Simulation summary

[PBEsol] Sc6GeAs2Te3 (P-1), neutral As-on-Te antisite (site 2 of 2), 36-atom cell, from the pure elements: defect formation energy = -0.04 eV
[LDA+SOC] Se2V (#160), 2D slab, 2 layers: density of electronic states g(E) within roughly 0.2 eV on either side of the Fermi level = 0.610 states/eV per atom, largest on-site spin moment = 0.758 Bohr magnetons, maximum magnitude of the site-projected orbital moment = 0.013 Bohr magnetons